First-principles data

Task: estimate the MACE-MPA-0 (machine-learned potential) result for rhombohedral TaNb3C2N2 (R-3m).
Answer: shear modulus (Hill average) 113.9 GPa, Young's modulus (Hill average) 307.4 GPa, elastic constant C11 498.1 GPa, elastic constant C12 253.0 GPa, elastic constant C13 281.1 GPa and elastic constant C33 433.9 GPa

Task: estimate the PET-MAD-S 1.6 (machine-learned potential) result for cubic GaP (Pa-3).
Answer: shear modulus (Hill average) 60.16 GPa, Young's modulus (Hill average) 143.3 GPa, elastic constant C11 154.9 GPa, elastic constant C12 38.67 GPa, elastic constant C44 61.57 GPa and Poisson's ratio (Hill average) 0.191
Measurements on GaP (F-43m) find a shear modulus of 56 GPa (polycrystal, 298 K), a Young's modulus of 140 GPa and a Poisson's ratio of 0.31 (single crystal).